DFT results

With r2SCAN meta-GGA, we obtain for an O atom (of a hydroxyl; neighbours Zn at 1.99 Å (which has 4 O), In at 2.17 Å (6 O), In at 2.45 Å (6 O); H at 1.006 Å; 1.01 Å from the defect) at interstitial H (charge -1; as a hydroxyl; nearest metals Ga at 2.5 Å, Zn at 2.6 Å, Zn at 2.7 Å, In at 2.7 Å and Zn at 2.8 Å) in amorphous InGaZnO4 generated with a cooling rate of 270 K/ps (remark: not checked against measurements; a learned potential made the glass; it may ionize in a larger cell; metals trap two of the electrons, and in HSE06 such forms are almost never as stable as charge +1; includes a lasting rearrangement of the glass; without the cell's charged background, about 0.2 eV higher per unit of positive charge; with the core hole its sign may differ) an initial-state ΔBE(O 1s) vs. the O mean in the defect-free film of 0.06 eV and an initial-state O 1s core-level binding energy shift relative to the same atom in the defect-free structure of 0.52 eV.